Simulation summary

When Sn2SiGeSe8 [P-1] is calculated with rVV10 (remark: doubtful: it relaxed to a cell whose proportions differ from the given one's by over 8%), the compression modulus is 35 GPa.

We ran PBEsol on TlSe-type In₀.₅Ga₀.₅Te [I4/mcm] (P = 1 GPa) (remark: doubtful) and found that its lowest zone-center optical phonon frequency (negative if imaginary) is -49.87 1/cm.

When antimony(III) phosphate [Cmcm] is calculated with HSE06, the average volume per atom is 14.2 Å³ per atom.

When RbAcSe2 [P63/mmc] is calculated with r2SCAN, the average volume per atom is 36.7 Å³ per atom.

When chlorine [P2₁/c] is calculated with r²SCAN+D3(BJ), the lowest zone-center optical phonon frequency (negative if imaginary) is 62.64 1/cm.

When Hf2TeSe [Imma] is calculated with HSE06+D3(BJ) (remark: doubtful: it relaxed to a cell whose proportions differ from the given one's by over 8%), the calculated energy band gap is 0.00 eV.

When TaPd₂ [I4/mmm] is calculated with LDA, the ΔHf is -0.47 eV per atom.

We ran HSE06 on Sc3HfZr2Ir6 [C2/m] and found that its average volume per atom is 17.1 Å³ per atom.